Simulation summary

We ran DFT (PBEsol) on RhPt2Ga2 (P-3m1) and found that its elastic constant C33 is 290.6 GPa, its elastic constant C44 is 60.69 GPa, its Poisson's ratio (Hill average) is 0.343, its longitudinal speed of sound in a polycrystal is 4.507 km/s, its transverse speed of sound in a polycrystal is 2.203 km/s and its elastic Debye temperature is 297.1 K. We ran DFT (PBEsol) on tetragonal ScAl2N3 (I-4m2) and found that its elastic constant C33 is 244.5 GPa, its elastic constant C44 is 77.77 GPa, its Poisson's ratio (Hill average) is 0.329, its longitudinal speed of sound in a polycrystal is 9.020 km/s, its transverse speed of sound in a polycrystal is 4.552 km/s and its elastic Debye temperature is 669.9 K. We ran hybrid DFT (HSE06) on tetragonal ScIr2Ga2 (I4/mmm) and found that its elastic constant C33 is 241.0 GPa, its elastic constant C44 is 21.20 GPa, its Poisson's ratio (Hill average) is 0.380, its longitudinal speed of sound in a polycrystal is 4.366 km/s, its transverse speed of sound in a polycrystal is 1.922 km/s and its elastic Debye temperature is 251.6 K. We ran DFT (PBEsol) on rhombohedral SrCaNH (R3m) and found that its elastic constant C33 is 72.22 GPa, its elastic constant C44 is 26.95 GPa, its Poisson's ratio (Hill average) is 0.216, its longitudinal speed of sound in a polycrystal is 5.269 km/s, its transverse speed of sound in a polycrystal is 3.170 km/s and its elastic Debye temperature is 403.5 K. When tetragonal CaCuMgSi2 (I-4m2) is calculated with DFT (PBEsol), the elastic constant C33 is 170.9 GPa, the elastic constant C44 is 57.16 GPa, the Poisson's ratio (Hill average) is 0.221, the longitudinal speed of sound in a polycrystal is 6.480 km/s, the transverse speed of sound in a polycrystal is 3.876 km/s and the elastic Debye temperature is 487.4 K. When tetragonal Ba4Zn (I4/m) is calculated with DFT (PBEsol), the elastic constant C33 is 29.34 GPa, the elastic constant C44 is 9.22 GPa, the Poisson's ratio (Hill average) is 0.234, the longitudinal speed of sound in a polycrystal is 2.253 km/s, the transverse speed of sound in a polycrystal is 1.327 km/s and the elastic Debye temperature is 122.1 K. When Nb6CN2 (P-31m) is calculated with hybrid DFT (HSE06), the elastic constant C33 is 471.8 GPa, the elastic constant C44 is 148.0 GPa, the highest zone-centre vibration of the computed cell is 665.7 cm⁻¹, the energy of mixing from Nb2N and Nb2C in the P-31m structure is -9.638 meV/atom, the Poisson's ratio (Hill average) is 0.296 and the longitudinal speed of sound in a polycrystal is 7.454 km/s. We ran DFT (PBEsol) on BaCaSbF (P4/nmm) and found that its elastic constant C33 is 42.99 GPa, its elastic constant C44 is 17.77 GPa, its Poisson's ratio (Hill average) is 0.295, its longitudinal speed of sound in a polycrystal is 3.521 km/s, its transverse speed of sound in a polycrystal is 1.897 km/s and its elastic Debye temperature is 206.4 K. When tetragonal CaMgPd6 (P4/mmm) is calculated with DFT (PBEsol), the elastic constant C33 is 164.5 GPa, the elastic constant C44 is 64.54 GPa, the Poisson's ratio (Hill average) is 0.355, the longitudinal speed of sound in a polycrystal is 4.527 km/s, the transverse speed of sound in a polycrystal is 2.146 km/s and the elastic Debye temperature is 286.7 K. When hexagonal Zr4InAl (P-6m2) is calculated with HSE12, the elastic constant C33 is 201.5 GPa, the elastic constant C44 is 63.63 GPa, the Poisson's ratio (Hill average) is 0.275, the longitudinal speed of sound in a polycrystal is 5.326 km/s, the transverse speed of sound in a polycrystal is 2.969 km/s and the elastic Debye temperature is 354.5 K. When hexagonal BaCuSn (P63/mmc) is calculated with DFT (PBEsol), the elastic constant C33 is 61.44 GPa, the elastic constant C44 is 19.60 GPa, the Drude plasma energy (mean over directions) is 4.246 eV, the Drude plasma energy (in the basal plane) is 5.044 eV, the Drude plasma energy (along c) is 1.787 eV and the resistivity times mean free path, ρλ (mean over directions) is 15.38 10⁻¹⁶ Ω m². We ran hybrid DFT (HSE06) on trigonal W2Nb2CN (P3m1) and found that its elastic constant C33 is 508.0 GPa, its elastic constant C44 is 131.9 GPa, its Poisson's ratio (Hill average) is 0.285, its longitudinal speed of sound in a polycrystal is 6.278 km/s, its transverse speed of sound in a polycrystal is 3.440 km/s and its elastic Debye temperature is 486.2 K.